First-principles data

1. subsurface F migration toward the (0001) surface of Ru, the most weakly bound atom of an adsorbed layer of 5.2 F atoms/nm² (3 per cell), with the others left on the surface, from its most stable site 2.15 to 4.3 Å deep to that on the surface: r2SCAN+rVV10 on rescaled rev-vdW-DF2 geometries (remark: not checked against measurements; metastable, as a structure with a displaced host atom lies lower; the saddle leads to a state with a displaced host atom; the saddle leads to a state with another adatom moved; not the effective barrier, as the route passes a lower minimum that would trap the atom) energy of the saddle point relative to the starting site, without zero-point energy 1.56 eV